Q: What does GGA-PBE give for tetragonal Mg1 O2 S1 V1 (P4/mmm, tetragonal)?
A: The magnetic moment per atom is 0.20 μB/atom.

Task: estimate the GGA-PBE result for monoclinic Cd1 Pb1 Te2 (C2/m, monoclinic) (-0.5% isotropic strain within the (001) plane).
Answer: longest Cd bond length in the first coordination shell 3.152 Å and lattice strain Δd/d0 of the (001) planes 0.462 %